{"formula": "Mg2CdHg3S6", "sg": "Cm", "xc": "DFT (r2SCAN)", "calculated density [g/cm3]": 5.341, "mean distance to the closest neighbouring atom [Å]": 2.497, "lattice parameter along the a axis [Å]": 7.153, "lattice constant b [Å]": 12.39, "c [Å]": 7.112, "conventional unit-cell parameter β [°]": 109.6}
{"formula": "Sn4Si3GeO16", "sg": "Immm", "xc": "DFT-PBEsol", "calculated density [g/cm3]": 6.061, "mean distance to the closest neighbouring atom [Å]": 1.851, "lattice parameter along the a axis [Å]": 6.318, "lattice constant b [Å]": 6.462, "c [Å]": 11.91, "mean Ge–neighbor distance (6 nearest neighbors) [Å]": 1.918}
{"formula": "NaAg2Cu3Cl6", "sg": "P31m", "xc": "DFT-PBEsol", "calculated density [g/cm3]": 4.090, "mean distance to the closest neighbouring atom [Å]": 2.346, "lattice parameter along the a axis [Å]": 6.647, "c [Å]": 6.812, "mean Ag–neighbor distance (4 nearest neighbors) [Å]": 2.535, "mean Na–neighbor distance (4 nearest neighbors) [Å]": 2.624}
{"formula": "Mg2TiSiO6", "sg": "Cm", "xc": "DFT-PBE", "calculated density [g/cm3]": 3.628, "mean distance to the closest neighbouring atom [Å]": 1.846, "lattice parameter along the a axis [Å]": 11.16, "lattice constant b [Å]": 2.899, "c [Å]": 6.472, "conventional unit-cell parameter β [°]": 105.4}
{"formula": "Hf4Ni4SiGe3", "sg": "P-43m", "xc": "DFT-PBE", "calculated density [g/cm3]": 9.964, "mean distance to the closest neighbouring atom [Å]": 2.519, "lattice parameter along the a axis [Å]": 5.839, "mean Si–neighbor distance (4 nearest neighbors) [Å]": 2.498, "mean Ge–neighbor distance (4 nearest neighbors) [Å]": 2.539}
{"formula": "Hf2ZrCN2", "sg": "Pm", "xc": "DFT (r2SCAN)", "calculated density [g/cm3]": 11.25, "mean distance to the closest neighbouring atom [Å]": 2.271, "lattice parameter along the a axis [Å]": 5.617, "lattice constant b [Å]": 3.238, "c [Å]": 7.925, "conventional unit-cell parameter β [°]": 90.01}
{"formula": "Mn6AlGaC2", "sg": "Fm-3m", "xc": "DFT-PBE", "calculated density [g/cm3]": 6.753, "mean distance to the closest neighbouring atom [Å]": 2.064, "lattice parameter along the a axis [Å]": 7.623, "mean Al–neighbor distance (12 nearest neighbors) [Å]": 2.695, "mean Ga–neighbor distance (12 nearest neighbors) [Å]": 2.695}
{"formula": "Si7C", "sg": "P-43m", "xc": "DFT-PBE", "calculated density [g/cm3]": 2.472, "mean distance to the closest neighbouring atom [Å]": 2.139, "lattice parameter along the a axis [Å]": 5.194, "mean C–neighbor distance (4 nearest neighbors) [Å]": 2.020, "mean Si–neighbor distance (4 nearest neighbors) [Å]": 2.290}
{"formula": "MgGeAsP", "sg": "I2_12_12_1", "xc": "DFT-PBE", "calculated density [g/cm3]": 3.507, "mean distance to the closest neighbouring atom [Å]": 2.444, "lattice parameter along the a axis [Å]": 5.858, "lattice constant b [Å]": 5.950, "c [Å]": 11.02, "mean P–neighbor distance (4 nearest neighbors) [Å]": 2.470}
{"formula": "Pb3C2Sn", "sg": "C222_1", "xc": "DFT-PBE", "calculated density [g/cm3]": 8.472, "mean distance to the closest neighbouring atom [Å]": 2.453, "lattice parameter along the a axis [Å]": 6.010, "lattice constant b [Å]": 16.98, "c [Å]": 5.871, "mean Sn–neighbor distance (4 nearest neighbors) [Å]": 2.854}
{"formula": "InAlSe2", "sg": "Cm", "xc": "PBE+D3(BJ)", "calculated density [g/cm3]": 5.213, "mean distance to the closest neighbouring atom [Å]": 2.566, "lattice parameter along the a axis [Å]": 11.37, "lattice constant b [Å]": 3.941, "conventional unit-cell parameter β [°]": 110.3, "mean Al–neighbor distance (4 nearest neighbors) [Å]": 2.550}
{"formula": "Sr3ZrHf2O9", "sg": "Cmmm", "xc": "DFT (r2SCAN)", "calculated density [g/cm3]": 6.765, "mean distance to the closest neighbouring atom [Å]": 2.220, "lattice parameter along the a axis [Å]": 5.828, "lattice constant b [Å]": 17.48, "c [Å]": 4.120, "mean Hf–neighbor distance (6 nearest neighbors) [Å]": 2.055}
{"formula": "Sn2Si2SSe7", "sg": "P1", "xc": "DFT (r2SCAN)", "calculated density [g/cm3]": 4.182, "mean distance to the closest neighbouring atom [Å]": 2.291, "lattice parameter along the a axis [Å]": 6.033, "lattice constant b [Å]": 6.410, "c [Å]": 10.66, "mean Sn–neighbor distance (4 nearest neighbors) [Å]": 2.545}
{"formula": "IrPtAg2", "sg": "Pmm2", "xc": "DFT-PBE", "calculated density [g/cm3]": 15.47, "mean distance to the closest neighbouring atom [Å]": 2.758, "mean Ir–neighbor distance (12 nearest neighbors) [Å]": 2.839, "mean Pt–neighbor distance (12 nearest neighbors) [Å]": 2.843}
{"formula": "ZrTiTa12", "sg": "R-3", "xc": "DFT-PBEsol", "calculated density [g/cm3]": 15.36, "mean distance to the closest neighbouring atom [Å]": 2.820, "lattice parameter along the a axis [Å]": 12.33, "c [Å]": 5.687, "mean Ti–neighbor distance (8 nearest neighbors) [Å]": 2.858, "mean Zr–neighbor distance (8 nearest neighbors) [Å]": 2.882}
{"formula": "Ba5SrPbSnO2", "sg": "P4/mmm", "xc": "DFT (LDA)", "calculated density [g/cm3]": 6.266, "mean distance to the closest neighbouring atom [Å]": 2.841, "lattice parameter along the a axis [Å]": 5.351, "c [Å]": 10.48, "mean Sr–neighbor distance (2 nearest neighbors) [Å]": 2.488, "mean Ba–neighbor distance (2 nearest neighbors) [Å]": 2.691}
{"formula": "SnGeSi2O8", "sg": "Imm2", "xc": "DFT-PBEsol", "calculated density [g/cm3]": 5.572, "mean distance to the closest neighbouring atom [Å]": 1.805, "lattice parameter along the a axis [Å]": 6.165, "lattice constant b [Å]": 6.316, "c [Å]": 5.748, "mean Ge–neighbor distance (6 nearest neighbors) [Å]": 1.901}
{"formula": "Mo3Co3SnGeSi2", "sg": "Pm", "xc": "DFT (r2SCAN)", "calculated density [g/cm3]": 8.137, "mean distance to the closest neighbouring atom [Å]": 2.338, "lattice parameter along the a axis [Å]": 5.951, "lattice constant b [Å]": 3.507, "c [Å]": 6.966, "conventional unit-cell parameter β [°]": 91.43}
{"formula": "SeS2", "sg": "C2", "xc": "PBE+D3(BJ)", "calculated density [g/cm3]": 3.349, "mean distance to the closest neighbouring atom [Å]": 2.140, "lattice parameter along the a axis [Å]": 7.588, "lattice constant b [Å]": 4.005, "c [Å]": 4.670, "conventional unit-cell parameter β [°]": 90.79}
{"formula": "InGaAl2O6", "sg": "R3", "xc": "DFT-PBEsol", "calculated density [g/cm3]": 5.663, "mean distance to the closest neighbouring atom [Å]": 1.922, "lattice parameter along the a axis [Å]": 5.031, "c [Å]": 13.42, "mean In–neighbor distance (6 nearest neighbors) [Å]": 2.170, "mean Ga–neighbor distance (6 nearest neighbors) [Å]": 2.007}
{"formula": "half-Heusler HfPtGe", "xc": "DFT-PBEsol", "calculated density [g/cm3]": 12.99, "mean distance to the closest neighbouring atom [Å]": 2.646, "mean Hf–neighbor distance (4 nearest neighbors) [Å]": 2.646}
{"formula": "Sn2S3Te", "sg": "R-3m", "xc": "DFT-PBEsol", "calculated density [g/cm3]": 5.004, "mean distance to the closest neighbouring atom [Å]": 2.639, "lattice parameter along the a axis [Å]": 7.726, "c [Å]": 17.76, "mean Te–neighbor distance (3 nearest neighbors) [Å]": 2.895}
{"formula": "NaGa3", "sg": "Fm-3m", "xc": "DFT-PBE", "calculated density [g/cm3]": 4.797, "mean distance to the closest neighbouring atom [Å]": 2.966, "lattice parameter along the a axis [Å]": 6.850, "mean Ga–neighbor distance (8 nearest neighbors) [Å]": 2.966}
{"formula": "Pb3CdSn2TeSe5", "sg": "Cmmm", "xc": "DFT-PBEsol", "calculated density [g/cm3]": 7.490, "mean distance to the closest neighbouring atom [Å]": 2.933, "lattice parameter along the a axis [Å]": 6.089, "lattice constant b [Å]": 18.09, "c [Å]": 6.013, "mean Te–neighbor distance (6 nearest neighbors) [Å]": 3.044}
{"formula": "Li2CaNb2O7", "sg": "Cmcm", "xc": "DFT-PBEsol", "calculated density [g/cm3]": 4.273, "mean distance to the closest neighbouring atom [Å]": 1.975, "lattice parameter along the a axis [Å]": 17.98, "lattice constant b [Å]": 5.505, "c [Å]": 5.523, "mean Ca–neighbor distance (12 nearest neighbors) [Å]": 2.716}
{"formula": "InAlS2O", "sg": "C2", "xc": "DFT-PBEsol", "calculated density [g/cm3]": 4.560, "mean distance to the closest neighbouring atom [Å]": 2.158, "lattice parameter along the a axis [Å]": 10.21, "lattice constant b [Å]": 6.101, "c [Å]": 6.314, "conventional unit-cell parameter β [°]": 124.7}
{"formula": "In2Te5", "sg": "I4/m", "xc": "DFT-PBEsol", "calculated density [g/cm3]": 6.199, "mean distance to the closest neighbouring atom [Å]": 2.854, "lattice parameter along the a axis [Å]": 7.985, "c [Å]": 7.291, "mean In–neighbor distance (4 nearest neighbors) [Å]": 2.827}
{"formula": "FeMo", "sg": "Pm-3m", "xc": "DFT-PBE", "calculated density [g/cm3]": 9.217, "mean distance to the closest neighbouring atom [Å]": 2.609, "mean Mo–neighbor distance (8 nearest neighbors) [Å]": 2.609, "mean Fe–neighbor distance (8 nearest neighbors) [Å]": 2.609, "lab value": "FeMo (P42/mnm): density 9 g/cm³"}
{"formula": "CdMgZn2Te4", "sg": "Pm", "xc": "DFT-PBEsol", "calculated density [g/cm3]": 5.250, "mean distance to the closest neighbouring atom [Å]": 2.673, "lattice parameter along the a axis [Å]": 7.316, "lattice constant b [Å]": 4.413, "c [Å]": 7.621, "conventional unit-cell parameter β [°]": 90.01}
{"formula": "B4As3N", "sg": "P-43m", "xc": "DFT-PBEsol", "calculated density [g/cm3]": 5.117, "mean distance to the closest neighbouring atom [Å]": 1.836, "lattice parameter along the a axis [Å]": 4.506, "mean As–neighbor distance (4 nearest neighbors) [Å]": 2.044, "mean N–neighbor distance (4 nearest neighbors) [Å]": 1.710}
{"formula": "HfSnGeSiO8", "sg": "P-1", "xc": "DFT-PBE", "calculated density [g/cm3]": 6.783, "mean distance to the closest neighbouring atom [Å]": 1.880, "lattice parameter along the a axis [Å]": 4.623, "lattice constant b [Å]": 5.507, "c [Å]": 5.511, "mean Sn–neighbor distance (6 nearest neighbors) [Å]": 2.077}
{"formula": "TaW2ZrSeS7", "sg": "Pm", "xc": "r²SCAN+D3(BJ)", "calculated density [g/cm3]": 6.630, "mean distance to the closest neighbouring atom [Å]": 2.444, "lattice parameter along the a axis [Å]": 5.776, "lattice constant b [Å]": 3.300, "c [Å]": 12.40, "conventional unit-cell parameter β [°]": 90.29}